We ran r²SCAN+rVV10 on adsorbed Re cluster of size n = 3 on Mo(110) (lowest flat-lying form) and found that its shortest Re-Re distance within the cluster is 2.53 Å, its shortest distance to a surface Mo atom is 2.37 Å, its net Bader charge on the cluster is -1.26 e, its net Hirshfeld spin moment on the cluster is 0.0 μB and its adhesion energy against the free cluster frozen in this shape (positive if bound) is 15.44 eV.